Simulation summary

We ran PBEsol ΔSCF on r2SCAN+rVV10 geometries on a C atom (in C2H6NZr; bonded to 3 H and N; one of 2 alike) of the adsorbed product of the step O-H* + (O)2Zr(NMe2)2* → (O)3Zr(NMe2)* + HNMe2 (earlier: Zr(NMe2)4 binds at O-H and loses NMe2 as HNMe2, then the grafted group loses NMe2 as HNMe2 to another O-H) on amorphous SiO2 with 4.1 OH per nm² (coverage 0.69 per nm²) (remark: its lab check passed, but had no case like this; one small patch, and a learned potential made the glass; the surface is metastable, as it has a lower form; the product may have lower forms) and found that its C 1s core-level binding energy (CLBE, from the surface's pre-adsorption vacuum level, aligned to one measured peak) is 291.43 eV.